{"formula": "α-hafnium metal", "case": "dilute Ti dopant", "xc": "r2SCAN", "enthalpy of solution of Ti substituting for Hf [eV]": 0.17, "enthalpy of solution of Ti substituting for Hf at the solubility limit [eV]": 0.19, "change in supercell volume on replacing one hafnium atom with titanium [Å3]": -4.8}